Calculated properties

surface step TiI4* + AlH2* → AlH2I* + TiI3* on the aluminum-terminated (110) face of Al3Ti | harmonic transition-state theory on rev-vdW-DF2 (remark: this method missed its lab check on barriers) | log10 of the forward rate constant in s⁻¹ at 200 °C, per site at unit coverages 10.5 | log10 of the forward rate constant in s⁻¹ at 300 °C, per site at unit coverages 10.9 | log10 of the forward rate constant in s⁻¹ at 400 °C, per site at unit coverages 11.2 | log10 of the reverse reaction rate per site in s⁻¹ at unit coverages and 300 °C 8.6
dissociation step *CH3C(C)(CH3)NH2 → *CH3C(CH3)NH2 + *C on the (111) facet of Rh | harmonic transition-state theory on rev-vdW-DF2 (remark: this method missed its lab check on barriers; the barrier may be too low, as DFT didn't follow the whole path) | log10 k_fwd (s⁻¹) at 200 °C 2.8 | log10 k_fwd (s⁻¹) at 300 °C 4.8 | log10 k_fwd (s⁻¹) at 400 °C 6.3 | log10 of the reverse reaction rate per site in s⁻¹ at unit coverages and 300 °C 6.9
reaction cyclo[CH(SiI)CHCHCHCH]* → (Cp)* + SiI* on Si-terminated NbSi2(10-12) | harmonic transition-state theory on rev-vdW-DF2 (remark: this method missed its lab check on barriers; the barrier may be too low, as DFT didn't follow the whole path) | log10 k_fwd (s⁻¹) at 200 °C 8.5 | log10 k_fwd (s⁻¹) at 300 °C 9.5 | log10 k_fwd (s⁻¹) at 400 °C 10.2
CH2CC* + O* → CHCC* + OH* on Mo(111) | harmonic transition-state theory on optB88-vdW//rev-vdW-DF2 (remark: the same calculation in rev-vdW-DF2 missed its lab check on barriers) | log10 of the forward rate constant in s⁻¹ at 200 °C, per site at unit coverages 0.4 | log10 of the forward rate constant in s⁻¹ at 300 °C, per site at unit coverages 2.6 | log10 of the forward rate constant in s⁻¹ at 400 °C, per site at unit coverages 4.1 | log10 of the reverse reaction rate per site in s⁻¹ at unit coverages and 300 °C 7.3
SiI* + H* → HI* + Si* step on the Si-terminated (110) facet of Mo3Si | harmonic transition-state theory on r2SCAN+rVV10//rev-vdW-DF2 (remark: the same calculation in rev-vdW-DF2 missed its lab check on barriers; the path may rise further; only an estimate, as no saddle converged) | log10 of the forward rate constant in s⁻¹ at 200 °C, per site at unit coverages -3.2 | log10 of the forward rate constant in s⁻¹ at 300 °C, per site at unit coverages -0.2 | log10 of the forward rate constant in s⁻¹ at 400 °C, per site at unit coverages 1.9 | log10 of the reverse reaction rate per site in s⁻¹ at unit coverages and 300 °C 4.7
reaction RuO(cymene)* → RuO* + cymene* on Ru(0001), cymene: p-cymene | harmonic transition-state theory on rev-vdW-DF2 (remark: this method missed its lab check on barriers; only an estimate, as no saddle converged) | log10 k_fwd (s⁻¹) at 200 °C -1.1 | log10 k_fwd (s⁻¹) at 300 °C 1.4 | log10 k_fwd (s⁻¹) at 400 °C 3.3 | log10 of the reverse reaction rate per site in s⁻¹ at unit coverages and 300 °C -2.5
the reaction cyclo[CH2CH2CH2CH2CH2CH]* → cyclo[CH2CH2CH2CH2CHCH]* + H* on Mo/N-terminated β-Mo2N(001) | harmonic transition-state theory on rev-vdW-DF2 (remark: this method missed its lab check on barriers) | log10 k_fwd (s⁻¹) at 200 °C 9.4 | log10 k_fwd (s⁻¹) at 300 °C 10.2 | log10 k_fwd (s⁻¹) at 400 °C 10.7 | log10 of the reverse reaction rate per site in s⁻¹ at unit coverages and 300 °C 6.8
N(CH3)2 transfer from adsorbed Al(N(CH3)2)F to the Al/Ni-terminated NiAl(110) surface leaving adsorbed AlF | harmonic transition-state theory on RPBE//rev-vdW-DF2 | log10 k_fwd (s⁻¹) at 200 °C 0.4 | log10 k_fwd (s⁻¹) at 300 °C 2.6 | log10 k_fwd (s⁻¹) at 400 °C 4.0 | log10 of the reverse reaction rate per site in s⁻¹ at unit coverages and 300 °C 10.1